Task: estimate the PBEsol+SOC result for an isolated sheet of ordered GeSe0.75Te0.25 (remark: doubtful: it includes the strain energy of another functional's geometry).
Answer: formation energy from the elements -0.12 eV atom⁻¹

Task: estimate the r2SCAN meta-GGA result for 21R-CSi (+6.75% shear strain between [1-100] and [0001]).
Answer: reciprocal of the direction-averaged inverse hole effective mass 0.553 m_0, total energy per atom referenced to zero strain 25.91 meV/atom and shear stress σ_s 11.87 GPa
In experiments on unstrained CSi (4H, P63mc), the hole mass is 1 m_e (300 K).

Q: What does HSE06 hybrid DFT give for Ba6O8Zr (Fm-3m) (+4.5% shear strain between [110] and [001])?
A: The calculated minimum direct energy gap is 4.001 eV, the total energy per atom referenced to zero strain is 5.416 meV/atom and the shear stress σ_s is 1.881 GPa.

Q: What does r2SCAN meta-GGA give for Al2O7Ti2 (C2/m)?
A: The mean atomic volume is 11.4 A^3/atom.

Q: What does DFT (PBEsol) give for BiCl6InK2 (R3)?
A: The mean atomic volume is 33.0 A^3/atom.

Task: estimate the DFT (PBEsol) result for NbPt2 (Fd-3m) (on the lattice of NbNi2).
Answer: K_0 813 GPa

Task: estimate the PET-MAD-S 1.6+D3(BJ) (machine-learned potential) result for BiFS (P3m1).
Answer: formation energy from the elements -1.41 eV atom⁻¹

Task: estimate the DFT (PBEsol) result for AsGaInP (Ima2).
Answer: configurational energy (Pmm2 ordering taken as zero) 6.188 meV/atom